Calculated properties

compound	symmetry	functional	result
Sc$_3$TaRu$_4$	#139	DFT-r2SCAN	elastic constant (C11) 299 GPa; elastic constant (C12) 154 GPa; elastic constant (C13) 102 GPa; elastic constant (C33) 329 GPa; elastic constant (C44) 69.5 GPa; elastic constant (C66) 124 GPa
HfRhZn	#63	DFT-r2SCAN	elastic constant (C11) 259 GPa; elastic constant (C12) 132 GPa; elastic constant (C13) 125 GPa; elastic constant (C22) 224 GPa; elastic constant (C23) 119 GPa; elastic constant (C33) 265 GPa